First-principles data

* amorphous Al2O3 with 7.2 OH per nm², reaction O-H* + MoO2Cl2 → O-MoO2Cl* + HCl at a full inhibitor layer of 1,2-ethanedithiol (bound by ethanedithiol + OH* → C2H5S2* + H2O; 2.7 per nm²), 1.11 nm² cell: optB88-vdW//r²SCAN+rVV10 (remark: not checked against measurements; one patch of a glass that a learned potential made; the slab has a lower form) apparent activation energy relative to the separated reactants 0.39 eV, activation barrier relative to the adsorbed state 1.49 eV, energy change of reaction from isolated reactants to adsorbed products 0.10 eV, E(separated products) − E(separated reactants) 0.17 eV